Computed values

Formula & Space group & Case & Method & Electron effective mass [m₀] \\
\hline
ScInO$_{3}$ & R3c, rhombohedral & -1.5% equibiaxial strain in (10$\bar{1}$0) & TPSS & 0.39 \\
GeHfO$_{4}$ & Cmmm, orthorhombic & - & rSCAN & 0.34 \\